| Formula | System | Method | Remark | Result |
|---|---|---|---|---|
| Si$_2$H$_6$ on a Ge(100)-(2×1) slab whose dimers each hold one OH and one H, with all OH on the same side of the row | coverage 0.78 per nm², reacted: split into SiOH3 (with OH from the surface, on Ge) and SiH4 (unbound), 1 Si-H and 1 Si-Si bonds opened and 1 Si-H bond formed | HSE06-D3//r2SCAN+rVV10 | not checked against measurements; other products may be lower | reactive adsorption energy from the gas (negative if exothermic) -1.58 eV |
| α-cristobalite SiO2(101) with 4.9 single silanols per nm² | reaction Zn-O-H* + SiH3(NiPr2) → Zn-O-SiH3* + HNiPr2 (next cycle's ligand exchange; following O-H* + ZnMe2 → O-ZnMe* + CH4 and then O-ZnMe* + H2O → O-Zn(OH)* + CH4; the grafted Zn is bonded to one O and one OH of the surface), 1.63 nm² cell | r2SCAN+rVV10 | the reference surface relaxed to a lower form | change in the cell's outward dipole (after the step, with any gaseous product gone, from the surface before the step) -0.04 e Å |